r2SCAN meta-GGA predicts that Ir2RuV in P4/mmm, tetragonal has a colour CIELAB (L*) of 86, a colour CIELAB (a*) of -1, a colour CIELAB (b*) of -3 and a colour CIELAB (C*) of 3.